Simulation summary

Calculations on a slab model of the tetragonal Hf₀.₅Zr₀.₅O₂ (101) surface (P42/nmc, free-standing, 6 cation layers) (indexed on a 3.6 × 3.6 × 5.2 Å cell, Hf and Zr in alternate planes, bare, 1 Zn for Hf and 1 O vacancy per 45 Å² cell, dopants in the outermost cation layer) with r2SCAN+rVV10 (remark: this method missed its lab check; the doped film is only metastable; the doped film is only metastable with the dopants in the middle; includes a rearrangement of a face with the dopants in the middle) yield a segregation energy from the film center, negative if favorable of -1.041 eV per Zn. Calculations on V_O in a-In-Ga-O (In:Ga = 2:1) (sample #7, 180 atoms) with HSE06 + transition-state theory with r2SCAN prefactors (remark: a learned potential made the glass; not checked against measurements; corrected for the glass's own relaxation) yield a common logarithm of the pre-exponential diffusion constant D₀ in cm² s⁻¹, charge state +2, 100 to 400 °C of -0.6. With HSE06, we obtain for Si on Ga's site with added H near the interface of pseudomorphic Al0.25Ga0.75N on GaN(0001) (3.6 Å deep in GaN, interface 1, Ga-face (0001) GaN/Al₀.₂₅Ga₀.₇₅N) (remark: one site in one model; not checked against measurements) an energy gained by moving H from an interstitial site 5.3 Å into GaN to the bound site, E_F at the conduction-band edge of GaN of 0.67 eV. Calculations on a zirconium substitutional on hafnium neighboring a vacant oxygen site (Zr_Hf–Va_O) in HfO₂ (No. 29) (charge -1, spin 1/2, on the O site with 4 Hf at a mean 2.18 Å, about C1 symmetry, nucleus: O with 3 Hf at 2.11 to 2.22 Å and 1 Zr at 2.16 Å, 2.16 Å from the atom with the most spin) with r2SCAN on HSE06 geometries (remark: the electron may be partly the host's own; in a test radical the isotropic part was over 25% off the all-electron value) yield a ¹⁷O A_iso of -6.16 MHz and a ¹⁷O anisotropic HFCC A_aniso (A∥ = A_iso + 2A_aniso) of -2.54 MHz. With PBEsol ΔSCF on HSE06 geometries, we obtain for an O atom (bonded to 1 H at 1.01 Å, 2 In at 2.13 to 2.30 Å and 1 Hf at 2.49 Å; bonded to the added H; 1.1 Å into the amorphous InGaZnO4 from the interface) at Hf on Ga's site with added H (charge +2; 2.3 Å into the amorphous InGaZnO4 from the interface) in a stack of amorphous InGaZnO₄ with an amorphous HfO₂ overlayer (remark: atoms' shifts narrowly missed their lab check; one small model of the interface; includes a wider rearrangement of the stack) an O 1s binding energy shift with respect to the same atom without the defect of 1.56 eV, an initial-state contribution to the O 1s core-level shift relative to the same atom without the defect of 1.01 eV and an O 1s chemical shift due to final-state effects, relative to the same atom in the defect-free system of 0.55 eV. With PBEsol, we obtain for an anatase TiO₂ supercell of 16 formula units with 1 Gd substituting for Ti and 1 F for O (lowest-energy configuration found, zero stress, space group Pm, axes of the ideal anatase cell with a ≤ b) (remark: the same calculation in r2SCAN+rVV10 missed its lab check; functionals give different space groups; the cell is polar, so this may be a frozen ferroelectric's response) an a-axis soft-mode frequency of 239 cm-1, a polar soft-mode frequency ω_SM along b of 230 cm-1, a soft-mode frequency (E ∥ c) of 269 cm-1, a proportion of the ionic dielectric response along a arising from the soft phonon of 0.54, a fractional soft-mode contribution to ε_ion along b of 0.35 and a soft-mode share of the c-axis lattice permittivity of 0.11. Calculations on the amorphous phase of Ru₃₅Ta₆₅ (rapidly cooled from the melt, vibrations excluded) with PBEsol + Kubo-Greenwood (remark: the same calculation in r2SCAN missed its lab check on glasses; a learned potential made the glass) yield a residual dc resistivity of 130 μΩ cm. With binary-encounter-Bethe (BEB) theory on Hartree-Fock orbitals with an ωB97M-V threshold, we obtain for gaseous Fe(CO)4(NMe3) (name: tetracarbonyl(trimethylamine)iron) (remark: not checked against measurements; its ionization threshold is unsure) a total ionization cross section at an incident electron energy of 50 eV of 20.1 Å², a total ionization cross section at an incident electron energy of 70 eV of 22.6 Å², a total ionization cross section at an incident electron energy of 100 eV of 23.2 Å², a total ionization cross section at an incident electron energy of 200 eV of 20.0 Å², a total ionization cross section at an incident electron energy of 500 eV of 12.6 Å² and a total ionization cross section at an incident electron energy of 1000 eV of 7.86 Å². Calculations on gaseous AlMeBr2 (name: dibromo(methyl)aluminium) with G0W0@ωB97X-D3(BJ)//ωB97X-D3(BJ) yield a vertical ionization energy from occupied level 1 (counted from the HOMO, degenerate levels as one) of 10.8 eV. Calculations on an O atom (of a hydroxyl; neighbours Ga at 1.89 Å (which has 4 O), Ga at 1.92 Å (4 O); H at 0.973 Å; 0.97 Å from the defect) at interstitial H (charge +1; as a hydroxyl; nearest metals Ga at 2.4 Å, Ga at 2.5 Å, Ga at 2.7 Å, Ga at 3.0 Å and Ga at 3.5 Å) in Ga₂O₃ in the amorphous phase (broadening of 1 eV, energy axis shifted so the ZnO peak matches experiment) with LAK with a full core hole on r2SCAN geometries (remark: such values missed their lab check; a learned potential made the glass; includes a lasting rearrangement of the glass) yield an E_onset (O K-edge, σ = 0.25 Mb) of 534.47 eV, an O K-edge XAS intensity-weighted average energy (IWAE, 528–548 eV) of 539.44 eV, an O K-edge XANES peak energy (peak 1 of 2) of 536.5 eV and an O K-edge absorption peak energy (2nd of 2 peaks) of 539.9 eV. With LAK on r2SCAN geometries, we obtain for a Zn atom (neighbours O at 1.92, 1.92 and 2.05 Å; H at 1.63 Å; nearest metal Zn at 2.60 Å; 1.63 Å from the defect) at an O vacancy with one H 3.9 Å away (charge -1; as H on metal; the missing O was bonded to 4 Zn; the metals nearest to the vacant site are Zn at 1.6 Å, Zn at 1.8 Å, Zn at 1.9 Å, Zn at 2.1 Å and Zn at 2.9 Å) in amorphous GaZnO_x (Ga/Zn = 1/2) (remark: such values missed their lab check; a learned potential made the glass; it may ionize in a larger cell; metals trap two of the electrons, and in HSE06 such forms are almost never as stable as charge +1) an electric quadrupole interaction constant C_Q(⁶⁷Zn) of 32.4 MHz and an asymmetry η_Q of the quadrupole coupling tensor of 0.38. Calculations on a fluorine substitutional on oxygen neighboring a nitrogen substitutional on oxygen (F_O–N_O) in C-type Y₂O₃ (charge 0, atom: F with 4 Y at 2.31 to 2.52 Å, 4 O at 2.88 to 2.99 Å and 1 N at 2.99 Å, part of the defect) with r2SCAN yield a ground-state partial charge on fluorine from Bader analysis of -0.87 e. With r2SCAN, we obtain for an O atom (bonded to 1 In, 1 Ga and 1 Zn at 1.85 to 2.17 Å) in amorphous In-Ga-Zn oxide (In:Ga:Zn = 4:1:1) (defect-free, quenched sample 5) (remark: such values missed their lab check; a learned potential made the glass; the sign means little, as η is near 1) a C_Q(¹⁷O) of 4.03 MHz and an asymmetry η_Q of the quadrupole coupling tensor of 0.94. Calculations on an O atom (bonded to 2 Ga and 1 Zn; 3.64 Å from the defect) at an O vacancy holding one H (charge +1; as H on metal; the missing O was bonded to 2 Ga and 1 Zn; nearest metals Ga at 1.8 Å, Zn at 2.1 Å, Ga at 2.7 Å, Ga at 3.6 Å and Ga at 3.6 Å) in amorphous GaZnO_x (Ga/Zn = 2/1) with r2SCAN (remark: such values missed their lab check; a learned potential made the glass) yield a C_Q(¹⁷O) of 6.09 MHz and an asymmetry η_Q of the quadrupole coupling tensor of 0.45. Calculations on a surface O atom (bonded to H and 2 Al; donating an H bond to O; level with the adsorbate-free surface's top heavy atom) beside reacted acetic acid (split into C2H3O2 (on Al) and H (on O)) on clean surface of Al₂O₃ in the amorphous phase (adsorption density 0.90 nm⁻²) with HSE06 ΔSCF on r2SCAN+rVV10 geometries (remark: one small patch, and a learned potential made the glass; other products may be lower) yield an O 1s binding energy (referenced to the vacuum level of the adsorbate-free surface, calibrated to one measured line) of 537.82 eV and a ΔBE(O 1s) vs. the substrate peak of 0.99 eV. With HSE06, we obtain for Pb on Zn's site in zinc-blende ZnS (F-43m) (in its lowest form at each charge) (remark: not checked against measurements) a change in defect formation energy at -1.5% volumetric strain under hydrostatic deformation, charge state 0 of 172 meV, a change in defect formation energy at +1.5% volumetric strain under hydrostatic deformation, charge state 0 of -167 meV, a formation energy at -2% (001) biaxial strain relative to the unstrained crystal, q = 0 of 178 meV, a formation energy at +2% (001) biaxial strain relative to the unstrained crystal, q = 0 of -193 meV, a change in defect formation energy at -1% strain under uniaxial stress along [110], charge state 0 of 43 meV and a change in defect formation energy at +1% strain under uniaxial stress along [110], charge state 0 of -51 meV.